{"formula": "Ti2ZnGe3", "case": "thin film exposing the (110) face, about 8 Å thick (on the ordered crystal's own axes)", "xc": "HSE06", "electronic density of states near the Fermi level (within about 0.2 eV) [states/eV per atom]": 0.369}
{"formula": "Co2PtNiAl2", "sg": "P4mm", "case": "(110) facet, 3.9 Å film", "xc": "PBEsol", "E_surf [J/m2]": 2.17}
{"formula": "RhPtPd2Ga2", "case": "thin film exposing the (110) face, about 7 Å thick (on the ordered crystal's own axes), with In for the outermost Ga", "xc": "r²SCAN", "workfunction [eV]": 4.50}
{"formula": "SnGe4SSe4", "sg": "R3m", "xc": "HSE06", "computed widest gap in the density of states around EF [eV]": 0.634, "computed gap between the highest occupied and lowest unoccupied levels [eV]": 0.634}
{"formula": "Sc3SiTe2", "sg": "C2/m", "xc": "SG4", "electronic density of states near the Fermi level (within about 0.4 eV) [states/eV per atom]": 0.422}
{"formula": "Cs2TlRuF6", "sg": "Fm-3m", "case": "(110) facet, 13.0 Å film", "xc": "r²SCAN", "total magnetic moment per atom [μ_B/atom]": 0.10}
{"formula": "Mg6ZnGa", "sg": "Amm2", "xc": "HSE06", "electronic density of states near the Fermi level (within about 0.4 eV) [states/eV per atom]": 0.302}
{"formula": "Ti2GaN", "sg": "P63/mmc", "case": "Bi_Ti, 1 in 16", "xc": "PET-MAD-S 1.6 (machine-learned potential)", "substitutional energy [eV]": 5.38}
{"formula": "cubic barium tin oxide", "case": "Li_Sn, 1 in 8", "xc": "PBEsol", "substitutional energy [eV]": 5.17}
{"formula": "Mg2ZrRh", "sg": "P4mm", "xc": "PET-MAD-S 1.6 (machine-learned potential)", "remark": "doubtful: it relaxed to a cell whose proportions differ from the given one's by over 8%", "compression modulus [GPa]": 65}
{"formula": "SrPtZn", "sg": "P-62m", "case": "(10-10) surface, 18.8 Å film", "xc": "HSE06", "workfunction [eV]": 2.27}
{"formula": "MoPd7", "sg": "Fmmm", "case": "Zn_Pd (next to 2 Mo and 10 Pd), 1 in 28", "xc": "r2SCAN+SOC", "remark": "doubtful: it includes the strain energy of another functional's geometry", "substitutional energy [eV]": -0.53}
{"formula": "Zr2CoNi9", "sg": "P4/mmm", "case": "neutral v_Zr, 48-atom cell", "xc": "r²SCAN", "remark": "doubtful", "total magnetization of the cell [μB]": 19.31}
{"formula": "HfZr2CN2", "sg": "I4/mmm", "case": "(110) facet, 9.1 Å film", "xc": "MS-B86bl", "electronic density of states near the Fermi level (within about 0.2 eV) [states/eV per atom]": 0.204}
{"formula": "MgRh3In2", "sg": "P4/mmm", "case": "Pb_In, 1 in 8", "xc": "PBEsol", "remark": "doubtful: the average over energy may be far from the value at the Fermi level itself, and can even change the other way", "electronic density of states near the Fermi level (within about 0.4 eV) [states/eV per atom]": 0.304}
{"formula": "Sr3RuC4", "sg": "C2/m", "xc": "MS-PBEl", "electronic density of states near the Fermi level (within about 0.2 eV) [states/eV per atom]": 0.133}
{"formula": "PtNi5", "sg": "P4/mmm", "case": "(110) facet, 10.9 Å film", "xc": "PBEsol", "total magnetic moment per atom [μ_B/atom]": 0.63}
{"formula": "Cu7Al6", "sg": "R-3m", "case": "(10-11) facet, 12.4 Å film", "xc": "HSE06", "workfunction [eV]": 4.50}
{"formula": "ZrTiTe3", "sg": "P21/m", "case": "(010) surface, 5.7 Å film", "xc": "PBEsol", "electronic density of states near the Fermi level (within about 0.2 eV) [states/eV per atom]": 0.739}
{"formula": "Zr2Sn", "sg": "P63/mmc", "xc": "HSE06", "remark": "doubtful: it includes the strain energy of another functional's geometry", "formation energy per atom [eV per atom]": -0.56}
{"formula": "La2RuAgC", "sg": "P4/mmm", "case": "Cd substituting for Ag, 1 in 6", "xc": "PBEsol", "substitutional energy [eV]": -0.15}
{"formula": "NbW4S10", "sg": "Cm", "xc": "rVV10", "electronic density of states near the Fermi level (within about 0.4 eV) [states/eV per atom]": 0.255}
{"formula": "stannite Ag2CdGeSe4", "case": "(100) facet, 11.7 Å film", "xc": "LDA", "computed direct band gap [eV]": 0.795}
{"formula": "Sc2ZrNiCu2Al3", "sg": "Amm2", "case": "neutral Sc_Cu, 36-atom cell", "xc": "r²SCAN", "average outward displacement of the defect's nearest neighbors [Å]": 0.119, "maximum host-atom displacement [Å]": 0.207}